DFT results

orthorhombic AlAgO2, +0.5% uniaxial strain along [010]
functional: DFT (r2SCAN)
median energy of the optical transitions: 8.403 eV
energy relative to the unstrained cell: 0.090 meV/atom
uniaxial stress, positive in tension: 0.510 GPa